DFT results

Within PBEsol, rhombohedral AgAs4Co in R-3m is found to have a density of states within about 0.4 eV of the Fermi level of 0.449 states/eV per atom.

The (001) surface of orthorhombic B2Ru2Th in Fddd (10.0 Å thick) was studied in r²SCAN, where its surface energy equals 2.2 J/m².

Within MACE-MPA-0+D3(BJ) (machine-learned potential), In2AlGaP3As in Pm is found to have a formation energy of -0.3 eV per atom.

Within PBE+D3(BJ), orthorhombic CLi2Sr2Te in Pmn21 is found to have a mean electron effective mass of 0.19 electron masses.

The point defect La_Cu[0] in tetragonal Cu2Ge2La in I4/mmm (25 atoms/cell) was studied in r²SCAN, where its mean outward shift of the defect site's first shell of neighbours equals 0.311 Å and its largest shift of a host atom equals 0.316 Å.

Within r2SCAN+rVV10, the point defect Cd_Al in rhombohedral Al2LaO6Y in R32 (substituted fraction x = 1/8) is found to have a net spin moment of the cell of 1 μB and a largest spin moment on one atom of 0.126 μB.

Within PBEsol, rhombohedral CoCu in R-3m is found to have a formation energy of 0.1 eV per atom.

Within optB88-vdW, the (11-20) surface of CuPt-ordered InAlP2 in R3m (4.1 Å film) is found to have an ionization potential of 5.9 eV.

rhombohedral Al2Li3 in R-3m was studied in rev-vdW-DF2 (remark: doubtful: it includes the strain energy of another functional's geometry), where its formation energy equals -0.2 eV per atom.

The (11-20) surface of WMoN2 in P3m1 (8.7 Å film) was studied in PBEsol, where its surface energy equals 1.5 J/m².

Within r²SCAN, the point defect V_N[0] (next to 4 Al and 2 Sc) in tetragonal ordered Sc0.5Al0.5N in P4/mmm (32 atoms/cell) is found to have a computed widest gap near the Fermi level of 0.723 eV and a computed gap between filled and empty levels of 0.000 eV.

Within PBEsol, the (100) surface of Hf2Ag in I4/mmm (6.4 Å film) is found to have a work function of 3.2 eV.